Simulation summary

CaMgGe (#216) by GGA-PBEsol -> bulk modulus 44 GPa
arsenic sulfoiodide (AsSI) (#11) by PBEsol+D3(BJ) (remark: doubtful: the cell is unstable against strain in DFT) -> bulk modulus 27 GPa
RhCu4Al5 (#123) by GGA-PBEsol -> bulk modulus 141 GPa
HfVCSi (#31) by GGA-PBEsol -> bulk modulus 146 GPa
CsSbCl6 (R-3) by GGA-PBEsol -> bulk modulus 8 GPa
Mg6S5Se (#12) by PET-OMAD-S (machine-learned potential) -> bulk modulus 67 GPa
BaSrZnGe (#38) by HSE -> bulk modulus 26 GPa
HfAsSb (#129) by PET-MAD-S 1.6 (machine-learned potential) -> bulk modulus 105 GPa
Ag2Hg4B2Se3S5 (#1) by GGA-PBEsol -> bulk modulus 67 GPa
Ca3PbGa4O10 (#1) by r²SCAN -> bulk modulus 139 GPa
Ti2S3Te (P3m1) by rVV10 -> bulk modulus 39 GPa
Ag3Tl3Te4Se2 (#12) by GGA-PBEsol -> bulk modulus 54 GPa